Computed values

PBE gives a thin (110)-oriented layer of CoFe (thickness ~10 Å, Pt replacing the outermost Fe atoms) an electronic density of states near the Fermi level (within about 0.2 eV) of 0.876 states/eV per atom, a spin polarization near the Fermi level of -62.12 % and a largest atomic spin magnetic moment of 2.783 Bohr magnetons. PBE predicts that a (10-10)-oriented CuNiTe₂ surface (P-3m1, no. 164) (7.2-Å-thick slab) has an electronic density of states near the Fermi level (within about 0.2 eV) of 0.912 states/eV per atom. revPBE gives a (001)-oriented pyrite-type gold diantimonide surface (10.2-Å-thick slab) an electronic density of states near the Fermi level (within about 0.2 eV) of 0.383 states/eV per atom. PBEsol gives a (10-10)-oriented hcp hafnium metal surface (P6₃/mmc, no. 194) (11.0-Å-thick slab) an electronic density of states near the Fermi level (within about 0.2 eV) of 1.258 states/eV per atom.